| Crystal | Space group | Case | experiment | Functional | Remark | Result |
|---|---|---|---|---|---|---|
| hcp Ru | - | (0001) surface, 4.2 Å thick film | work function 5.52 eV (single crystal, (0001) face, photoemission) | DFT-PBE | - | work function 5.0 eV |
| Hg4SeTe3 | Pmm2 | - | - | Stillinger-Weber (force field) | - | volume 32 Å³ per atom |
| Li-In-Ga compound Li3InGa | R3m, No. 160 | (11-20) surface, 6.9 Å thick film | - | RPBE | - | theoretical band gap 0.0 eV |
| Co3S4 (cobalt sulfide) | Fd-3m, No. 227 | - | a = 9.406 Å (spinel) | DFT-PBE | - | lattice constant a 9.288 Å |
| Cs2PbCdBrCl5 | Pmmm, No. 47 | - | - | SevenNet-0 (machine-learned potential) | doubtful: the cell and its end members may not have kept one structure | energy of mixing from Cs2PbCdBr6 and Cs2PbCdCl6 in the P4/mmm structure -3.451 meV/atom |
| CaCo2As2 (calcium cobalt arsenide) | I4/mmm, No. 139 | (100) surface, 8.0 Å thick film | - | DFT-PBE | - | mean distance to the nearest neighbour 2.403 Å; distance between the film's outermost nuclei 6.638 Å; shortest distance between two atoms 2.229 Å |
| bromellite (BeO) | - | (10-10) surface, 4.7 Å thick film | - | DFT (LDA) | - | ionization potential 7.2 eV |
| Pd-Au-Sn compound PdAuSn8 | C222, No. 21 | (010) surface, 5.8 Å thick film | - | DFT-r2SCAN | doubtful: it includes the strain energy of another functional's geometry | surface energy 0.3 J/m² |
| In2Ga2AlP5 (indium gallium aluminum phosphide) | R3m, No. 160 | - | - | DFT-PBE | - | hole mass (harmonic mean over directions) 0.229 m_e; shear modulus (Hill average) 39.92 GPa; Young's modulus (Hill average) 100.4 GPa; elastic constant C11 128.1 GPa; elastic constant C12 41.64 GPa |
| TiCrH (titanium chromium hydride) | Amm2, No. 38 | (010) surface, 4.8 Å thick film | - | DFT-PBE | doubtful | distance between the film's outermost nuclei 5.571 Å; shortest distance between two atoms 1.712 Å |
| Fe-Co compound Fe3Co | - | slab cut parallel to the (010) plane, ~8 Å slab cut parallel to the {110} planes of the cubic parent structure | - | DFT-r2SCAN | - | net magnetic moment 2.5 μB per atom |
| HfSnS4 | P21 | (100) surface, 12.4 Å film | - | PET-OMAD-S (machine-learned potential) | - | surface energy 0.5 J/m² |
| Mn-Fe compound MnFe3 | Pm-3m, No. 221 | - | - | MEAM (force field) | - | transverse speed of sound in a polycrystal 2.445 km/s; elastic Debye temperature 359.4 K |
| InGaAlBN4 | Pm | - | - | DFT-PBE | - | density 5.374 g/cm³; mean distance to the nearest neighbour 1.786 Å; lattice constant a 4.983 Å; lattice constant b 3.107 Å; lattice constant c 5.556 Å; β of the conventional cell 90.69 ° |
| Pd-Li compound Pd3Li | Pm-3m, No. 221 | (111) surface, 4.5 Å thick film | - | DFT-PBE | - | mean distance to the nearest neighbour 2.711 Å; distance between the film's outermost nuclei 2.400 Å; shortest distance between two atoms 2.699 Å |
| Ta-Co compound Ta2Co | I4/mcm, No. 140 | (101) surface, 5.8 Å thick film | - | DFT-r2SCAN | - | density of states within about 0.2 eV of the Fermi level 1.209 states/eV per atom |
| TaTiSi2 | Cmmm | neutral Si vacancy, 32-atom cell | - | DFT-PBE | - | density of states within about 0.4 eV of the Fermi level 0.630 states/eV per atom |
| Si2CGe | Pmn2_1, No. 31 | (100) surface, 6.7 Å thick film | - | DFT (LDA) | - | ionization potential 5.0 eV |
| ScInO3 (scandium indium oxide) | R3c, No. 161 | - | - | DFT (LDA) | - | theoretical band gap 2.5 eV |
| ScAgP2S6 | P-31c, No. 163 | 2D sheet, number of layers: 1 | - | PBE+D3(BJ) | doubtful | hole mass (harmonic mean over directions) 0.783 m_e |
| Co | Fd-3m, No. 227 | (111) surface, 5.6 Å thick film | Co (phase not stated): mean surface energy 1.95 J/m² (at melting point) | DFT-PBE | - | surface energy 2.4 J/m² |
| NbCo3 | P63/mmc | - | - | PET-OMat-S (machine-learned potential) | - | volume 12 Å³ per atom |
| TiSnSe4 | P3m1 | neutral Se-on-Ti antisite, 24-atom cell, from the pure elements | - | PBE+D3(BJ) | - | formation energy 3.6 eV |
| Sr2ZnN2 (strontium zinc nitride) | I4/mmm, No. 139 | Y on the Sr site (Y_Sr), on 1 of 10 sublattice sites | - | DFT-r2SCAN | - | net spin moment of the cell 0.999 μB; largest spin moment on one atom 0.110 μB |